{"compound": "MnZrO4", "space_group": "P2/c", "method": "r²SCAN+U", "per-atom electron population of the occupied Mn(3d) states": 4.8, "band center ε_3d − E_VBM of occupied Mn states [eV]": -3.87, "per-atom electron population of the occupied Zr(4d) states": 1.7, "band center ε_4d − E_VBM of occupied Zr states [eV]": -3.49, "per-atom electron population of the occupied O(2p) states": 4.9, "band center ε_2p − E_VBM of occupied O states [eV]": -2.76}
{"compound": "Y3GeS2", "space_group": "P-3m1", "method": "r²SCAN", "per-atom electron population of the occupied Y(4d) states": 2.0, "per-atom electron population of the occupied Ge(4s) states": 1.3, "mean energy of the filled germanium 4s states measured from the Fermi level [eV]": -8.10, "per-atom electron population of the occupied Ge(4p) states": 3.2, "mean energy of the filled germanium 4p states measured from the Fermi level [eV]": -1.68, "per-atom electron population of the occupied S(3p) states": 4.7}